Compound; Case; Method; Remark; Result
BaTiO3(001) thin-film capacitor (polar tetragonal P4mm phase) with Co-terminated CoAl(001) electrodes at zero bias (short circuit); 16 cation planes thick, ending in TiO2 below and BaO above, CsCl-type CoAl strained to fit the film, abrupt single-domain model, polarized away from the top interface, planes counted from the interface that the polarization points away from; r2SCAN+rVV10; not checked against measurements; "density of states at the Fermi level in cation plane 13 0.00042 per eV per cation; density of states at the Fermi level in cation plane 14 0.049 per eV per cation; density of states at the Fermi level in cation plane 15 0.0063 per eV per cation; density of states at the Fermi level in cation plane 16 0.24 per eV per cation"
short-circuited Pt(001)/BaTiO3(001)/Pt(001) capacitor with a tetragonal P4mm film; 17 cation planes thick, ending in TiO2, at -3% biaxial strain, fcc Pt strained to fit the film, abrupt single-domain model, planes counted from the interface that the polarization points away from; r2SCAN+rVV10; not checked against measurements; "density of states at the Fermi level in cation plane 13 0.00097 per eV per cation; density of states at the Fermi level in cation plane 14 0.00016 per eV per cation; density of states at the Fermi level in cation plane 15 0.021 per eV per cation; density of states at the Fermi level in cation plane 16 0.017 per eV per cation; density of states at the Fermi level in cation plane 17 0.17 per eV per cation"
a shorted capacitor of tetragonal (P4mm) PbTiO3 (001) between Pt(001) electrodes; 25 cation planes thick, ending in PbO, fcc Pt strained to fit the film, abrupt single-domain model, planes counted from the interface that the polarization points away from; r2SCAN+rVV10; not checked against measurements; "density of states at the Fermi level in cation plane 13 6.1e-09 per eV per cation; density of states at the Fermi level in cation plane 14 6.3e-09 per eV per cation; density of states at the Fermi level in cation plane 15 1.6e-08 per eV per cation; density of states at the Fermi level in cation plane 16 7.9e-08 per eV per cation; density of states at the Fermi level in cation plane 17 1.8e-07 per eV per cation; density of states at the Fermi level in cation plane 18 1.3e-06 per eV per cation"
(001)-oriented SrRuO3/P4mm-PbZr0.5Ti0.5O3/SrRuO3 heterostructure with RuO2-terminated electrodes under short-circuit boundary conditions; 17 cation planes thick, ending in PbO, ordered alloy, cubic perovskite SrRuO3 strained to fit the film, abrupt single-domain model, planes counted from the interface that the polarization points away from; r2SCAN+rVV10; not checked against measurements; "density of states at the Fermi level in cation plane 13 3.4e-05 per eV per cation; density of states at the Fermi level in cation plane 14 0.00063 per eV per cation; density of states at the Fermi level in cation plane 15 0.0027 per eV per cation; density of states at the Fermi level in cation plane 16 0.027 per eV per cation; density of states at the Fermi level in cation plane 17 0.11 per eV per cation"